With DFT-r2SCAN, we obtain for sulfur substituted for silicon at the (131) twin boundary in C54-structured TiSi2 (substituted atom: Si, distance to boundary plane: 2.7 Å, area per solute: 0.73 nm², axis convention: a < b < c) (remark: not checked against measurements) a solute segregation energy, referenced to a substitutional site in bulk TiSi2 (negative values favour segregation) of 0.17 eV.